DFT results

Q: What does r2SCAN meta-GGA give for RbFeCoAs2 [No. 119]?
A: The volume per atom is 22.1 Å³ per atom.

Task: estimate the r2SCAN meta-GGA result for LaPdCu [No. 187].
Answer: volume per atom 21.6 Å³ per atom

Task: estimate the r2SCAN meta-GGA result for Pt3AuO6 [No. 65].
Answer: volume per atom 11.8 Å³ per atom

Task: estimate the r2SCAN meta-GGA result for CaNiCu [Imma].
Answer: volume per atom 15.8 Å³ per atom

Q: What does r2SCAN meta-GGA give for Ti3Mn2Ir [No. 123]?
A: The volume per atom is 13.7 Å³ per atom.

Q: What does r2SCAN+rVV10 give for Rb2Cu2VTe4 [No. 21]?
A: The volume per atom is 29.8 Å³ per atom.

Q: What does r2SCAN+rVV10 give for BaLaAgTe3 [No. 11]?
A: The volume per atom is 35.6 Å³ per atom.

Q: What does r2SCAN+U give for Na2NiPd2O6 [C2/m]?
A: The volume per atom is 11.6 Å³ per atom.

Q: What does r2SCAN meta-GGA give for RbReF6 [No. 166]?
A: The volume per atom is 16.6 Å³ per atom.

Q: What does r2SCAN meta-GGA give for ZrV2Al5 [I4/mmm]?
A: The volume per atom is 15.7 Å³ per atom.

Q: What does r2SCAN meta-GGA give for Sr2IrCuGa4 [Amm2]?
A: The volume per atom is 21.1 Å³ per atom.

Q: What does r2SCAN meta-GGA give for Rb2RhF6 [No. 164]?
A: The volume per atom is 16.1 Å³ per atom.

Q: What does r2SCAN meta-GGA give for ThPd6Hg [P4/mmm]?
A: The volume per atom is 17.3 Å³ per atom.

Task: estimate the r2SCAN+rVV10 result for KCaBiBr6 [No. 163].
Answer: volume per atom 36.1 Å³ per atom

Task: estimate the r2SCAN meta-GGA result for ordered Ba0.25Ca0.75CO3 [No. 155].
Answer: volume per atom 13.5 Å³ per atom

Q: What does r2SCAN meta-GGA give for ScNiPtGa [P-6m2]?
A: The volume per atom is 15.7 Å³ per atom.

Task: estimate the r2SCAN meta-GGA result for Ti2FeRhSb2 [R3m].
Answer: volume per atom 18.4 Å³ per atom

Task: estimate the r2SCAN meta-GGA result for Sc6Ir5Ge [No. 71].
Answer: volume per atom 16.9 Å³ per atom

Q: What does r2SCAN meta-GGA give for Na7O2I2Cl [No. 139]?
A: The volume per atom is 21.7 Å³ per atom.

Q: What does r2SCAN+rVV10 give for neptunium pentafluoride (NpF5) [No. 87]?
A: The volume per atom is 14.9 Å³ per atom.

Task: estimate the r2SCAN+rVV10 result for MgInGaSe4 [No. 82].
Answer: volume per atom 26.4 Å³ per atom

Task: estimate the r2SCAN meta-GGA result for Y2Co2Ga [No. 71].
Answer: volume per atom 18.9 Å³ per atom

Q: What does r2SCAN+U give for BaFeAtO6 [No. 149]?
A: The volume per atom is 16.0 Å³ per atom.

Task: estimate the r2SCAN meta-GGA result for PdZn11In [No. 12].
Answer: volume per atom 15.5 Å³ per atom